Calculated properties

With B3LYP-D4/C-PCM with no outer waters, we obtain for [Pb(H$_{2}$O)$_{6}$]²⁺ in aqueous solution (distorted pentagonal pyramidal, singlet) a shortest Pb–OH2 bond length of 2.496 Å and a maximum Pb–O distance to coordinated water of 2.748 Å.